NiSi (No. 62), freestanding 1.28 nm (100) film, 20-atomic-layer slab, Si-terminated on both sides, unrelaxed spacing of 0.87 Å to the subsurface Ni layer, ordered O adlayer of 5.4 atoms/nm² on the top surface
functional: RPBE on rescaled r²SCAN geometries
remark: not checked against measurements
adsorption energy per O atom relative to ½ O2 (negative = bound, no ZPE): -2.86 eV

beta-Ga2O3 (No. 12), vacancy–Li defect pair (V_O–Li_Ga), charge +2, spin 1, on the Ga site with 4 O at a mean 1.84 Å and the O site with 3 Ga at a mean 1.91 Å, about Cs symmetry, nucleus: Li with 3 O at 1.76 to 1.84 Å, part of the defect, 1.84 Å from the atom with the most spin
functional: hybrid DFT (HSE06)
⁷Li isotropic hyperfine coupling constant: -4.76 MHz
axial component b of the ⁷Li hyperfine tensor (A∥ = A_iso + 2b): 1.88 MHz
e²qQ/h for ⁷Li: -0.40 MHz
EFG asymmetry parameter η: 0.56
Voronoi atomic spin population ρ: -0.006 electrons
net s-electron spin within the atom's projector augmented-wave sphere: -0.001 electrons